r²SCAN predicts that IrRh6In (P4/mmm) has a N(E) within ~0.2 eV of E_F of 0.848 states/eV per atom.
LDA predicts that rutile VO2 (P4_2/mnm) (+3.6% shear strain between [110] and [001]) has a N(E) within ~0.2 eV of E_F of 0.575 states/eV per atom, a spin polarization near the Fermi level of 72.98 % and a largest on-site spin moment of 0.949 μ_B.
GGA-PBEsol predicts that Ta2Nb7 (C2/m) (at 4 GPa) has a N(E) within ~0.2 eV of E_F of 1.378 states/eV per atom.
rev-vdW-DF2 gives ordered MnSn0.5Ge0.5 (I4mm) a N(E) within ~0.2 eV of E_F of 0.642 states/eV per atom and a mean Fermi velocity ⟨v_F⟩ of 1.331 10⁵ m/s.
r²SCAN gives MoMn2Al5 (I4/mmm) (-3% uniaxial strain along [100]) a N(E) within ~0.2 eV of E_F of 0.457 states/eV per atom, a spin polarization near the Fermi level of 18.10 %, a largest on-site spin moment of 2.778 μ_B, an E_strain of 5.581 meV/atom and a longitudinal stress in uniaxial tension (+) or compression (−) of -4.160 GPa.
LAK gives YGa3 (Pm-3m) a N(E) within ~0.2 eV of E_F of 0.387 states/eV per atom and a mean Fermi velocity ⟨v_F⟩ of 7.776 10⁵ m/s.
HSE06 predicts that Mn3Fe2Co2 (R3m) (-0.5% biaxial strain in the (0001) plane) has a N(E) within ~0.2 eV of E_F of 0.819 states/eV per atom, an E_strain of 1.170 meV/atom and an average in-plane normal stress (+ tensile, − compressive) of -3.947 GPa.
GGA-PBEsol predicts that Fe3CoAl4 (P4/mmm) (at 8 GPa) has a N(E) within ~0.2 eV of E_F of 0.864 states/eV per atom, a spin polarization near the Fermi level of -61.66 %, a largest on-site spin moment of 0.688 μ_B, a magnetocrystalline anisotropy per atom (positive favours an easy axis over an easy plane) of -0.007 meV/atom, a magnetocrystalline anisotropy constant K (K > 0 for an easy axis) of -0.104 MJ/m³ and an element-resolved orbital moment for the most magnetic element of 0.035 μ_B.
GGA-PBEsol predicts that CdSn2HgSe4 (P2/m) has a N(E) within ~0.2 eV of E_F of 0.274 states/eV per atom.
HSE06 predicts that Fe5Pt4Ni (P4/mmm) has a N(E) within ~0.2 eV of E_F of 0.358 states/eV per atom, a spin polarization near the Fermi level of -43.40 % and a largest on-site spin moment of 3.534 μ_B.
LDA gives Ir5Cu (P4/mmm) a N(E) within ~0.2 eV of E_F of 0.878 states/eV per atom.
r²SCAN gives Fe2CoNi (P-6m2) a N(E) within ~0.2 eV of E_F of 1.097 states/eV per atom, a mean Fermi velocity ⟨v_F⟩ of 2.606 10⁵ m/s, a spin polarization near the Fermi level of -76.16 % and a largest on-site spin moment of 2.722 μ_B.
HSE06 predicts that rock-salt InP (Fm-3m) (+0.8% uniaxial strain along [110]) has a N(E) within ~0.2 eV of E_F of 0.419 states/eV per atom, a mean Fermi velocity ⟨v_F⟩ of 8.177 10⁵ m/s, an E_strain of 0.253 meV/atom and a longitudinal stress in uniaxial tension (+) or compression (−) of 0.699 GPa.
HSE06+D3(BJ) predicts that IrS2 (R-3m) (remark: doubtful: the average over energy may be far from the value at the Fermi level itself, and can even change the other way) has a N(E) within ~0.2 eV of E_F of 0.685 states/eV per atom.
GGA-PBEsol predicts that Ta2Cr3C2N3 (P3m1) has a N(E) within ~0.2 eV of E_F of 0.237 states/eV per atom.
LDA gives MgZnPbVO6 (R3) a N(E) within ~0.2 eV of E_F of 0.376 states/eV per atom.